First-principles data

PBEsol run on rhombohedral barium rhodium silicide BaRhSi2 (space group R-3m, #166) finished: DOS within ~0.2 eV of EF = 0.694 states/eV per atom, mean carrier speed at the Fermi energy = 3.842 10⁵ m/s, isotropic shear modulus μ (Hill approximation) = 37.75 GPa, Hill Young's modulus EH = 99.13 GPa, elastic stiffness constant C11 = 172.0 GPa, elastic stiffness constant C12 = 92.78 GPa
optB86b-vdW run on tetragonal hafnium rhodium platinum silicide HfRhPtSi (space group I-4m2, #119) finished: DOS within ~0.2 eV of EF = 0.622 states/eV per atom, mean carrier speed at the Fermi energy = 3.466 10⁵ m/s
rev-vdW-DF2 run on rhombohedral TeS2 (space group R-3m, #166), +1.2% uniaxial strain along [11-20] finished: total energy per atom referenced to zero strain = 0.839 meV atom⁻¹, stress along the uniaxial loading direction (positive for tension) = 0.912 GPa
MACE-MPA-0 (machine-learned potential) run on tetragonal gadolinium zirconium oxide Gd3ZrO (space group P-4m2, #115), -3% uniaxial strain along [001] finished: frequency of the highest optical mode at Γ in the computed cell = 386.2 cm⁻¹, total energy per atom referenced to zero strain = 6.894 meV atom⁻¹, stress along the uniaxial loading direction (positive for tension) = -3.229 GPa
rev-vdW-DF2 run on rhombohedral calcium tin nitride CaSn2N2 (space group R-3m, #166) finished: lowest zone-center optical phonon frequency (negative if imaginary) = 63.02 cm⁻¹
r2SCAN run on orthorhombic Li3NbSe2Te2 (space group Cmm2, #35) finished: lowest zone-center optical phonon frequency (negative if imaginary) = 40.31 cm⁻¹
PBEsol run on Ni2AuCd (space group P4/mmm) finished: lowest zone-center optical phonon frequency (negative if imaginary) = 83.68 cm⁻¹
PBEsol run on orthorhombic Al3PAsSb (space group Imm2, #44) finished: V/N = 23.9 Å³ per atom